DFT results

We ran r2SCAN on Tl substituting for Ga in Zr2Pt2GaBi [I-42d] (1 in 4) and found that its lattice parameter a is 6.384 Å, its unit-cell parameter c is 12.75 Å, its ⟨d⟩ from the doped site to its 4 NNs is 2.812 Å and its relative change in volume per atom is 1.399 %.